## paracostibite (cobalt antimony sulfide), self-trapped hole (STH)
r2SCAN results
remark: no self-trapped carrier was found
self-trapping energy: 0.00 eV